First-principles data

Sc4GeC2S (P-6m2, No. 187)
functional: r²SCAN
plasma frequency: 3.47 eV
rms Fermi velocity: 9.34 ×10⁵ m/s
resistivity times mean free path: 38.7 ×10⁻¹⁶ Ω m²
lowest plasma frequency: 0.09 eV
highest plasma frequency: 4.24 eV
resistivity times mean free path along best axis: 25.8 ×10⁻¹⁶ Ω m²

Mg2Ru5GaB2 (Pmc21)
functional: r²SCAN
plasma frequency: 3.52 eV
rms Fermi velocity: 3.01 ×10⁵ m/s
resistivity times mean free path: 14.8 ×10⁻¹⁶ Ω m²
lowest plasma frequency: 1.56 eV
highest plasma frequency: 5.63 eV
resistivity times mean free path along best axis: 6.53 ×10⁻¹⁶ Ω m²

Sc2RuSnC (P4/mmm)
functional: r²SCAN
plasma frequency: 5.07 eV
rms Fermi velocity: 5.71 ×10⁵ m/s
resistivity times mean free path: 11.3 ×10⁻¹⁶ Ω m²
lowest plasma frequency: 4.77 eV
highest plasma frequency: 5.64 eV
resistivity times mean free path along best axis: 8.81 ×10⁻¹⁶ Ω m²

NbRhZn (P6_3/mmc, No. 194)
functional: r²SCAN
plasma frequency: 5.72 eV
rms Fermi velocity: 4.88 ×10⁵ m/s
resistivity times mean free path: 8.12 ×10⁻¹⁶ Ω m²
lowest plasma frequency: 5.21 eV
highest plasma frequency: 6.62 eV
resistivity times mean free path along best axis: 6.75 ×10⁻¹⁶ Ω m²

SrAu3Sb2 (P-1, No. 2)
functional: r2SCAN+rVV10
plasma frequency: 2.08 eV
rms Fermi velocity: 4.90 ×10⁵ m/s
resistivity times mean free path: 61.2 ×10⁻¹⁶ Ω m²
lowest plasma frequency: 1.45 eV
highest plasma frequency: 2.55 eV
resistivity times mean free path along best axis: 44.2 ×10⁻¹⁶ Ω m²

Zn2Ga6Al (R3)
functional: r²SCAN
plasma frequency: 7.21 eV
rms Fermi velocity: 9.97 ×10⁵ m/s
resistivity times mean free path: 10.3 ×10⁻¹⁶ Ω m²
lowest plasma frequency: 6.84 eV
highest plasma frequency: 7.38 eV
resistivity times mean free path along best axis: 9.83 ×10⁻¹⁶ Ω m²

Ba3Zn9Ga2 (Immm, No. 71)
functional: r²SCAN
plasma frequency: 3.35 eV
rms Fermi velocity: 4.05 ×10⁵ m/s
resistivity times mean free path: 20.4 ×10⁻¹⁶ Ω m²
lowest plasma frequency: 2.13 eV
highest plasma frequency: 3.93 eV
resistivity times mean free path along best axis: 15.3 ×10⁻¹⁶ Ω m²

Hf3CuAl3Ge2 (P-62m, No. 189)
functional: r²SCAN
plasma frequency: 1.64 eV
rms Fermi velocity: 3.63 ×10⁵ m/s
resistivity times mean free path: 69.8 ×10⁻¹⁶ Ω m²
lowest plasma frequency: 1.62 eV
highest plasma frequency: 1.66 eV
resistivity times mean free path along best axis: 67.5 ×10⁻¹⁶ Ω m²

Fe3Pd4Cu2 (C2/m, No. 12)
functional: r²SCAN
plasma frequency: 6.00 eV
rms Fermi velocity: 5.91 ×10⁵ m/s
resistivity times mean free path: 9.91 ×10⁻¹⁶ Ω m²
lowest plasma frequency: 5.35 eV
highest plasma frequency: 6.95 eV
resistivity times mean free path along best axis: 6.25 ×10⁻¹⁶ Ω m²

VNi4Pt3 (I4/mmm, No. 139)
functional: r²SCAN
plasma frequency: 4.02 eV
rms Fermi velocity: 3.22 ×10⁵ m/s
resistivity times mean free path: 11.4 ×10⁻¹⁶ Ω m²
lowest plasma frequency: 3.43 eV
highest plasma frequency: 4.29 eV
resistivity times mean free path along best axis: 10.3 ×10⁻¹⁶ Ω m²

Nd5Fe2B6 (R-3m, No. 166)
functional: r²SCAN
plasma frequency: 1.49 eV
rms Fermi velocity: 1.87 ×10⁵ m/s
resistivity times mean free path: 43.8 ×10⁻¹⁶ Ω m²
lowest plasma frequency: 1.35 eV
highest plasma frequency: 1.56 eV
resistivity times mean free path along best axis: 40.9 ×10⁻¹⁶ Ω m²

Sr2Ga3Sn (Fmmm)
functional: r²SCAN
plasma frequency: 2.14 eV
rms Fermi velocity: 4.50 ×10⁵ m/s
resistivity times mean free path: 53.1 ×10⁻¹⁶ Ω m²
lowest plasma frequency: 1.84 eV
highest plasma frequency: 2.33 eV
resistivity times mean free path along best axis: 46.4 ×10⁻¹⁶ Ω m²